Simulation summary

Q: What does BEEF-vdW give for Y2PN2 (I4/mmm) (on the lattice of U2PN2)?
A: The calculated E_gap is 0.00 eV.

Task: estimate the HSE06 result for HgGeS (Pmn21).
Answer: calculated E_gap 0.00 eV

Q: What does mBEEF give for PuRhIn (P-62m) (remark: not the ground state)?
A: The calculated E_gap is 0.00 eV.

Task: estimate the HSE06 result for Al2TiO5 (Pnnm) (+3% biaxial strain in the (010) plane).
Answer: calculated E_gap 5.54 eV

Task: estimate the HSE06+D3(BJ) result for VH4 (Cccm).
Answer: calculated E_gap 0.00 eV

Q: What does DD-RSH-CAM give for MgAt2 (P-3m1)?
A: The calculated E_gap is 3.82 eV.

Q: What does HSE06+D3 give for C6H4F4Br2P2 (P-1) (at 1.5 GPa)?
A: The calculated E_gap is 3.44 eV.

Task: estimate the r2SCAN+D3(BJ) result for Al3Ga2B3N8 (P-6m2).
Answer: calculated E_gap 1.49 eV